Computed values

[r²SCAN] trigonal Y2O2S: electron effective mass = 0.70 mₑ
[r²SCAN] thallium titanium oxide Tl2TiO3 (Cmcm): electron effective mass = 0.40 mₑ
[r²SCAN+rVV10] strontium calcium magnesium silicide SrCa2MgSi2 (Pmc21): electron effective mass = 0.47 mₑ
[r²SCAN] barium sulfide BaS2 (C2/c): electron effective mass = 0.52 mₑ
[r²SCAN] lithium magnesium aluminum oxide LiMgAlO3 (C2/m): electron effective mass = 0.46 mₑ
[r²SCAN+rVV10] strontium tin selenide Sr3SnSe4 (R3m): electron effective mass = 0.28 mₑ
[r²SCAN+rVV10] tetragonal BiOBr: electron effective mass = 0.36 mₑ
[r²SCAN] Si2ON2 (Cc): electron effective mass = 0.48 mₑ